First-principles data

Formula; Symmetry; Functional; Result
Y2BiThO4; P4/mmm; r2SCAN; "shear modulus G 45 GPa; Young's modulus E 116 GPa"
MgGa2GeN4; Cmc21; DD-r2SCANH with spin-orbit coupling; DD-r2SCANH minimum direct gap minus fundamental gap 0.00 eV